First-principles data

1. amorphous gallium-zinc oxide (5:1 Ga:Zn), Ga atom (bonded to 4 O; 3.96 Å from the defect) at an O vacancy (charge 0; the missing O was bonded to 2 Ga and 1 Zn; nearest metals Ga at 1.4 Å, Ga at 1.6 Å, Zn at 2.3 Å, Ga at 2.8 Å and Ga at 3.2 Å): r²SCAN (remark: not checked against measurements; a learned potential made the glass; with the core hole its sign may differ) initial-state Ga 1s binding-energy shift (relative to its element's mean in the defect-free film) 0.42 eV, initial-state Ga 1s binding-energy shift (relative to the same atom without the defect) 0.04 eV
2. amorphous gallium-zinc oxide (1:1 Ga:Zn), Ga atom (bonded to 4 O; 3.46 Å from the defect) at interstitial H (charge -1; as a hydroxyl; nearest metals Zn at 2.4 Å, Ga at 2.5 Å, Ga at 2.6 Å, Zn at 2.6 Å and Ga at 2.9 Å): r²SCAN (remark: not checked against measurements; a learned potential made the glass; metals trap two of the electrons; without the cell's charged background, about 0.2 eV higher per unit of positive charge; with the core hole its sign may differ) initial-state Ga 1s binding-energy shift (relative to its element's mean in the defect-free film) -0.29 eV, initial-state Ga 1s binding-energy shift (relative to the same atom without the defect) 0.05 eV
3. amorphous Ga2O3, Ga atom (bonded to 5 O; to 6 O without the defect; 1.86 Å from the defect) at an O vacancy (charge +2; the missing O was bonded to 3 Ga; nearest metals Ga at 1.9 Å, Ga at 1.9 Å, Ga at 2.0 Å, Ga at 3.1 Å and Ga at 3.2 Å): r²SCAN (remark: not checked against measurements; a learned potential made the glass; without the cell's charged background, about 0.2 eV higher per unit of positive charge; with the core hole its sign may differ) initial-state Ga 1s binding-energy shift (relative to its element's mean in the defect-free film) 0.08 eV, initial-state Ga 1s binding-energy shift (relative to the same atom without the defect) 0.49 eV
4. amorphous gallium-zinc oxide (2:1 Ga:Zn), Ga atom (bonded to 5 O; to 4 O without the defect; 3.77 Å from the defect) at an O vacancy (charge 0; the missing O was bonded to 2 Ga and 1 Zn; nearest metals Ga at 1.5 Å, Ga at 1.6 Å, Zn at 2.4 Å, Zn at 3.1 Å and Ga at 3.2 Å): r²SCAN (remark: not checked against measurements; a learned potential made the glass; with the core hole its sign may differ) initial-state Ga 1s binding-energy shift (relative to its element's mean in the defect-free film) -0.35 eV, initial-state Ga 1s binding-energy shift (relative to the same atom without the defect) 0.10 eV
5. amorphous In-Ga-Zn-O (In:Ga:Zn = 2:3:1), Ga atom (bonded to 4 O; 3.10 Å from the defect) at interstitial H (charge -1; as H on metal; nearest metals Ga at 1.6 Å, In at 2.0 Å, Zn at 3.0 Å, Ga at 3.1 Å and In at 3.5 Å): r²SCAN (remark: not checked against measurements; a learned potential made the glass; usually not the lowest form at this charge; includes a lasting rearrangement of the glass; without the cell's charged background, about 0.2 eV higher per unit of positive charge; with the core hole its sign may differ) initial-state Ga 1s binding-energy shift (relative to its element's mean in the defect-free film) 0.07 eV, initial-state Ga 1s binding-energy shift (relative to the same atom without the defect) 0.05 eV
6. amorphous indium-gallium oxide (1:5 In:Ga), Ga atom (bonded to 5 O; 3.26 Å from the defect) at interstitial H (charge -1; as H on metal; nearest metals Ga at 1.6 Å, In at 2.1 Å, Ga at 3.0 Å, Ga at 3.0 Å and Ga at 3.3 Å): r²SCAN (remark: not checked against measurements; a learned potential made the glass; usually not the lowest form at this charge; without the cell's charged background, about 0.2 eV higher per unit of positive charge; with the core hole its sign may differ) initial-state Ga 1s binding-energy shift (relative to its element's mean in the defect-free film) -0.27 eV, initial-state Ga 1s binding-energy shift (relative to the same atom without the defect) -0.18 eV
7. amorphous In-Ga oxide (In:Ga = 1:1), Ga atom (bonded to 6 O; to 5 O without the defect; 3.49 Å from the defect) at interstitial H (charge -1; as a hydroxyl; nearest metals Ga at 2.4 Å, In at 2.7 Å, In at 2.8 Å, Ga at 3.0 Å and Ga at 3.1 Å): r²SCAN (remark: not checked against measurements; a learned potential made the glass; it may ionize in a larger cell; metals trap two of the electrons, and in HSE06 such forms are almost never as stable as charge +1; without the cell's charged background, about 0.2 eV higher per unit of positive charge; with the core hole its sign may differ) initial-state Ga 1s binding-energy shift (relative to its element's mean in the defect-free film) -0.02 eV, initial-state Ga 1s binding-energy shift (relative to the same atom without the defect) 0.07 eV
8. amorphous In-Ga-Zn oxide (In:Ga:Zn = 1:4:1), Ga atom (bonded to 4 O; 2.93 Å from the defect) at an O vacancy holding two H (charge +2; as one H on metal and a hydroxyl; the missing O was bonded to 1 In, 1 Ga and 2 Zn; nearest metals Zn at 1.9 Å, Zn at 2.0 Å, Ga at 2.2 Å, In at 2.4 Å and Ga at 3.5 Å): r²SCAN (remark: not checked against measurements; a learned potential made the glass; the structure isn't a minimum in HSE06; without the cell's charged background, about 0.2 eV higher per unit of positive charge; with the core hole its sign may differ) initial-state Ga 1s binding-energy shift (relative to its element's mean in the defect-free film) 0.33 eV, initial-state Ga 1s binding-energy shift (relative to the same atom without the defect) 0.01 eV
9. amorphous indium-gallium oxide (1:2 In:Ga), Ga atom (bonded to 5 O; 3.33 Å from the defect) at interstitial H (charge +1; as a hydroxyl; nearest metals Ga at 2.4 Å, Ga at 2.5 Å, In at 3.0 Å, Ga at 3.2 Å and Ga at 3.3 Å): r²SCAN (remark: not checked against measurements; a learned potential made the glass; includes a lasting rearrangement of the glass; without the cell's charged background, about 0.2 eV higher per unit of positive charge; with the core hole its sign may differ) initial-state Ga 1s binding-energy shift (relative to its element's mean in the defect-free film) 0.18 eV, initial-state Ga 1s binding-energy shift (relative to the same atom without the defect) -0.01 eV
10. amorphous InGaZnO4 (cooled at 3 K/ps), Ga atom (bonded to 4 O; 2.75 Å from the defect) at an O vacancy holding two H (charge 0; as two H on metals; the missing O was bonded to 2 In and 2 Zn; nearest metals In at 2.0 Å, Zn at 2.0 Å, Zn at 2.2 Å, In at 2.7 Å and Ga at 3.3 Å): r²SCAN (remark: not checked against measurements; a learned potential made the glass; with the core hole its sign may differ) initial-state Ga 1s binding-energy shift (relative to its element's mean in the defect-free film) 0.18 eV, initial-state Ga 1s binding-energy shift (relative to the same atom without the defect) -0.04 eV
11. amorphous indium-gallium oxide (3:1 In:Ga), Ga atom (bonded to 4 O; to 5 O without the defect; 2.39 Å from the defect) at an O vacancy holding two H (charge +2; as one H on metal and a hydroxyl; the missing O was bonded to 2 In and 2 Ga; nearest metals Ga at 1.8 Å, In at 2.4 Å, Ga at 2.4 Å, In at 2.4 Å and Ga at 3.4 Å): r²SCAN (remark: not checked against measurements; a learned potential made the glass; without the cell's charged background, about 0.2 eV higher per unit of positive charge; with the core hole its sign may differ) initial-state Ga 1s binding-energy shift (relative to its element's mean in the defect-free film) 0.60 eV, initial-state Ga 1s binding-energy shift (relative to the same atom without the defect) 0.35 eV
12. amorphous In-Ga-Zn oxide (In:Ga:Zn = 1:2:1), Ga atom (bonded to 4 O; 2.85 Å from the defect) at an O vacancy (charge +2; the missing O was bonded to 1 In, 1 Ga and 1 Zn; nearest metals Zn at 2.5 Å, In at 2.8 Å, Ga at 2.9 Å, Ga at 3.2 Å and Zn at 3.3 Å): r²SCAN (remark: not checked against measurements; a learned potential made the glass; without the cell's charged background, about 0.2 eV higher per unit of positive charge; with the core hole its sign may differ) initial-state Ga 1s binding-energy shift (relative to its element's mean in the defect-free film) 0.70 eV, initial-state Ga 1s binding-energy shift (relative to the same atom without the defect) 0.56 eV
13. amorphous gallium-zinc oxide (1:5 Ga:Zn), Ga atom (bonded to 4 O; 2.37 Å from the defect) at an O vacancy holding one H (charge -1; as H on metal; the missing O was bonded to 1 Ga and 3 Zn; nearest metals Ga at 1.6 Å, Zn at 1.7 Å, Zn at 2.1 Å, Zn at 2.2 Å and Zn at 3.0 Å): r²SCAN (remark: not checked against measurements; a learned potential made the glass; it may ionize in a larger cell; metals trap two of the electrons, and in HSE06 such forms are almost never as stable as charge +1; without the cell's charged background, about 0.2 eV higher per unit of positive charge; with the core hole its sign may differ) initial-state Ga 1s binding-energy shift (relative to its element's mean in the defect-free film) 0.44 eV, initial-state Ga 1s binding-energy shift (relative to the same atom without the defect) -0.02 eV
14. amorphous In-Ga-Zn-O (In:Ga:Zn = 3:2:1), Ga atom (bonded to 4 O; 2.29 Å from the defect) at interstitial H (charge -1; as H on metal; nearest metals In at 1.8 Å, Ga at 1.9 Å, Ga at 2.3 Å, In at 2.6 Å and Ga at 3.7 Å): r²SCAN (remark: not checked against measurements; a learned potential made the glass; usually not the lowest form at this charge; includes a lasting rearrangement of the glass; without the cell's charged background, about 0.2 eV higher per unit of positive charge; with the core hole its sign may differ) initial-state Ga 1s binding-energy shift (relative to its element's mean in the defect-free film) -0.09 eV, initial-state Ga 1s binding-energy shift (relative to the same atom without the defect) -0.12 eV